First-principles data

Calculations on the reaction Cu(hfac)(vtms)* → Cu(CF3C(O)CC(CF3)O)(vtms)* + H* on Al-terminated θ-CuAl2(001) precovered with 15.9 Al per nm² (1.83 nm² cell, hfac: hexafluoroacetylacetonate, vtms: vinyltrimethylsilane, SiC5H12) with optB88-vdW//rev-vdW-DF2 (remark: the same calculation in rev-vdW-DF2 missed its lab check on clean surfaces' barriers; the barrier may be far too high, as the path may not begin at the reactant's lowest pose; the clean surface was searched harder than the layer) yield a transition-state destabilization relative to the clean surface, both energies referenced to the gas (positive = less stable) of 1.41 eV.